Calculated properties

[PBEsol] CrB (Cmcm), O substituting for B, 1 in 12: density of electronic states g(E) within roughly 0.4 eV on either side of the Fermi level = 0.677 states/eV per atom
[PBEsol] Cr2N5Ti3 (C2/m): magnetic moment per atom = 0.38 Bohr magnetons per atom
[PET-OMat-S (machine-learned potential)] PdNiGeSi (P21/m), (010) surface, 6.9 Å film: surface energy per unit area = 1.22 J/m²
[PBE0@PBE] GeN2OSi(100) surface (P2_1), 9.6 Å thick film: calculated minimum direct band gap = 5.194 eV
[LDA] H3Li2Na(10-10) surface (P-3m1), 7.9 Å thick film: electron affinity χ = 1.21 eV
[PW91] Si5Sn(010) surface (Imm2), d_slab = 11.9 Å, hydrogen termination: VBM depth below vacuum = 4.36 eV
[PBEsol] Bi2Sb2SeTe5, freestanding sheet: electron affinity χ = 4.51 eV
[PBE] CHf2N (P4/mmm), O on the N site, 1 out of 8: substitution energy = -1.28 eV